| formula | space group | theory | modulus of rigidity [GPa] | Young's modulus E [GPa] | measured |
|---|---|---|---|---|---|
| Sr$_{3}$ThAl$_{8}$ | Pmma | DFT-r2SCAN | 39 | 94 | - |
| HfTa$_{2}$Nb$_{2}$W$_{12}$Os$_{2}$ | C2/m | DFT-r2SCAN | 137 | 354 | - |
| WCrSi | I4/mmm | DFT-PBEsol | 120 | 305 | - |
| Zr3TiC4 | R-3m | DFT-r2SCAN | 170 | 411 | - |
| dimorphite (As$_{4}$S$_{3}$) | - | r2SCAN+rVV10 | 6 | 16 | - |
| LiSc$_{8}$(NH)(NH$_{2}$)$_{3}$F$_{20}$ | P1 | DFT-r2SCAN | 32 | 73 | - |
| PbCdZn$_{4}$BeIn$_{8}$Se$_{20}$ | I$\bar{4}$ | r2SCAN+rVV10 | 20 | 50 | - |
| CaBeSi2S6 | P4/nbm | r2SCAN+rVV10 | 25 | 62 | - |
| NaLiO | Pnma | DFT-r2SCAN | 33 | 80 | - |
| MgZnWO$_{5}$ | C2/m | DFT-r2SCAN | 29 | 74 | - |
| Sc2Ru3Ga | Cmmm | DFT-r2SCAN | 67 | 179 | - |
| CdSnAs$_{2}$ | Pbam | r2SCAN+rVV10 | 20 | 51 | CdSnAs2 (I-42d): Young's modulus = 75 GPa |
| CoIrAl$_{2}$ | Fm$\bar{3}$m | DFT-r2SCAN | 100 | 258 | - |
| Sr5Rh6Ga6 | Im-3m | DFT-r2SCAN | 31 | 82 | - |
| ZnTiO$_{3}$ | Imma | DFT-r2SCAN | 57 | 152 | - |
| NaCaSb | Pnma | r2SCAN+rVV10 | 24 | 58 | - |